alpha-cristobalite SiO2 (101) surface carrying 4.9 × 10¹⁴ single silanols/cm², band of the O-H stretch of OH bonded to Si and Y (one mode per cell) at the reacting site before the step Y-O-H* + HfCl4 → Y-O-HfCl3* + HCl (earlier: YCp3 binds at O-H and loses Cp as CpH, then H2O replaces the grafted group's Cp with OH, releasing CpH (twice)), 1.6 nm² cell
functional: r²SCAN+rVV10
remark: one OH had gained or lost an atom beforehand, which the equation doesn't show; noisy force constants
Cartesian spring constant between the bonded atoms along the internuclear axis: 50.0 eV/Å²